[DFT (r2SCAN)] cubic CoScSb (F-43m, No. 216): volume = 19 Å³/atom
[DFT (r2SCAN)] trigonal RhInTeO6 (P-31c, No. 163): In-site Vzz = -1.24 ×10²¹ V/m², In quadrupolar asymmetry parameter ηQ = 0.00, size of the In NMR quadrupolar coupling CQ = 23.2 MHz, highest pure quadrupole resonance frequency of indium = 3.87 MHz, Rh-site Vzz = -2.75 ×10²¹ V/m², Rh quadrupolar asymmetry parameter ηQ = 0.00